rev-vdW-DF2 run on reaction Sc(CH3C(O)CHC(CH2)O)(acac)* → Sc(acac)* + CH3C(O)CHC(CH2)O* on Al/Sc-terminated Al3Sc(111), acac: acetylacetonate finished: stretched Sc-O bond length in the TS geometry (bond breaking) = 2.99 angstrom, imaginary frequency of the transition state (magnitude, rigid slab) = 96 1/cm, q_ads(TS), net Bader charge = -1.34 e, E_ZPE(TS) − E_ZPE(IS) = -0.01 eV